{"formula": "SiO2", "sg": "Fd-3m", "case": "at 1.5 GPa", "xc": "DFT (PBE)", "mean electron mass [m_e]": 0.59, "experimental value": "SiO2 (amorphous): electron mass = 0.5 m_e (film, tunnelling effective mass, thermally grown thin oxide, Fowler-Nordheim tunnelling)"}
{"formula": "hexagonal WSi2", "sg": "P6422", "xc": "DFT (r2SCAN)", "elastic constant C44 [GPa]": 155.8}